{"formula": "intermetallic IrCo2", "sg": "P-6m2", "case": "(11-20) face, 7.8 Å film", "xc": "SevenNet-l3i5 (machine-learned potential)", "remark": "not the ground state", "specific surface energy [J/m^2]": 2.63}
{"formula": "Sc2InSe (scandium indium selenide)", "sg": "R-3m", "case": "(11-20) face, 7.3 Å film", "xc": "LDA", "remark": "doubtful: it includes the strain energy of another functional's geometry", "specific surface energy [J/m^2]": 1.19}
{"formula": "TiIrGe (titanium iridium germanide)", "sg": "P-6m2", "case": "(11-20) face, 10.6 Å film", "xc": "HSEsol", "remark": "doubtful: it includes the strain energy of another functional's geometry", "specific surface energy [J/m^2]": 2.42}
{"formula": "ZnIn4P4S", "sg": "R3m", "case": "(11-20) surface, 6.2 Å film", "xc": "r2SCAN", "specific surface energy [J/m^2]": 0.71}